First-principles data

Calculations on Sn<sub>4</sub>Si<sub>3</sub>C in P3m1, #156 (+2.25% biaxial strain in the (0001) plane, other dimensions held) with HSE06 hybrid DFT yield a lowest optical phonon at the zone centre (negative if imaginary) of 49.23 cm⁻¹.
With DFT (PBEsol), we obtain for Ru<sub>2</sub>Al<sub>3</sub> in P-3m1, #164 a lowest optical phonon at the zone centre (negative if imaginary) of 154.6 cm⁻¹.